{"compound": "mercury thioindate", "space_group": "Fd3̄m, #227", "system": "structure relaxed at the r²SCAN level", "experimental value": "band gap 2.0 eV (spinel)", "method": "DD-r2SCANH with spin-orbit coupling", "computed E_gap [eV]": 1.65}